{"formula": "rocksalt CdSe", "case": "relaxed from the rocksalt structure", "xc": "revPBE+D3(BJ)", "speed of sound (longitudinal, polycrystalline) [km s⁻¹]": 4.019, "aggregate shear-wave velocity VS [km s⁻¹]": 2.150, "θD^el [K]": 253.7, "expt.": "CdSe (P63mc): longitudinal speed of sound 3.86 km/s (single crystal, 300 K, piezoelectrically active mode), transverse speed of sound 1.54 km/s (300 K), Debye temperature 180 K"}
{"formula": "ordered Hf₁.₅Ti₀.₅NbN₃", "sg": "P3̄m1, #164", "case": "(0001) in-plane biaxial strain of +1.5%", "xc": "DFT-PBEsol", "V/N [Å³/atom]": 10.9}
{"formula": "Li₂ScAsS₄", "sg": "C2/m, #12", "xc": "hybrid DFT (HSE06)", "theoretical minimum direct energy gap [eV]": 2.581}
{"formula": "rhombohedral YOF", "sg": "R-3m", "xc": "DFT-PBE", "me* [m_0]": 1.34}